Calculated properties

Compound & Space group & Case & Theory & Remark & Result \\
\hline
KCuO2 & Cmcm & (100) surface, 8.9 Å film & PET-MAD-S 1.6 (machine-learned potential) & - & surface energy 0.29 J/m² \\
hexagonal UPtIn(10-10) surface & P-62m & 18.9 Å thick & DFT-LDA & - & near-Fermi-level density of states (DOS, window half-width ≈ 0.2 eV) 2.518 states/eV per atom; spin polarization near the Fermi level 75.06 %; max. atomic spin moment ms 2.180 μB \\
tetragonal LaPdSi & I41md & - & vdW-DF2 & doubtful: it includes the strain energy of another functional's geometry & formation enthalpy -0.79 eV/atom \\
cubic Sc6Sn2N(111) surface & Fm-3m & 20.5 Å thick & GGA-PBEsol & - & near-Fermi-level density of states (DOS, window half-width ≈ 0.2 eV) 1.143 states/eV per atom \\
Au8Sb & - & film with its surfaces parallel to the (110) planes, thickness: approx. 13 Å & r2SCAN meta-GGA & - & near-Fermi-level density of states (DOS, window half-width ≈ 0.2 eV) 0.370 states/eV per atom \\
orthorhombic CoCrAs2(010) surface & Pmn21 & 10.7 Å thick & HISS & - & calculated bandgap energy 0.00 eV \\
monoclinic PtPdF5 & C2/c & neutral Pt antisite on the Pd site, 28-atom cell, chemical potentials of the pure elements & vdW-DF3-opt1 & doubtful: it includes the strain energy of another functional's geometry & formation enthalpy 0.77 eV \\
Ba3In2Bi4 & - & film with its surfaces parallel to the (010) planes, film thickness ~7 Å, plane indexed on the ordered lattice, Ga replacing the outermost In atoms & HSE12s & - & VBM depth below vacuum 3.49 eV \\
tetragonal SrCaMg8Ge6 & I4/mmm & - & GGA-PBEsol & - & formation enthalpy -0.39 eV/atom \\
rhombohedral Sr2IrZn(11-20) surface & R3m & 15.1 Å thick & HSE06 hybrid DFT & doubtful: it includes the strain energy of another functional's geometry & surface energy 0.69 J/m² \\
CaWO4 & I41/a & Mg substituting for W, 1 in 8 & SOGGA & doubtful: it includes the strain energy of another functional's geometry & substitution energy E_sub 9.48 eV \\
rhombohedral Cs6BiSbTe6 & R3m & - & r2SCAN meta-GGA & - & hole eff. mass (directional harmonic avg.) 1.299 m0; energy relative to the composition-weighted average of Cs3SbTe3 and Cs3BiTe3 in their R3m forms 0.534 meV/atom \\